We ran DFT (PBEsol) on monoclinic ZnCa2Sb2 in C2/m, #12 and found that its lowest zone-center optical phonon frequency (negative if imaginary) is 49.81 cm-1.

We ran r2SCAN meta-GGA on monoclinic NbTaLu2O8 in P2, #3 (at the lattice parameters of Gd2TaNbO8) and found that its photon energy at which the absorption coefficient reaches 10 μm⁻¹ is 4.607 eV, its reflectivity at 589 nm is 14.74 %, its real part of the complex refractive index at 589 nm is 2.246, its extinction coefficient at 589 nm is 0.000, its real part of the complex refractive index at 193 nm is 2.247 and its extinction coefficient at 193 nm is 1.014.

We ran r²SCAN+rVV10 on NbRuCo in P63/mmc and found that its mean atomic volume is 13.5 Å^3/atom.

We ran DFT-LDA on C12H12N2Te2 in P-1 (at 6 GPa) and found that its computed E_gap is 0.85 eV.